First-principles data

formula, symmetry, case, method, density of states N(E) averaged over approximately EF ± 0.4 eV [states/eV per atom]
CuPS, Pnma, "neutral Cu interstitial, 24-atom cell", r2SCAN, 0.094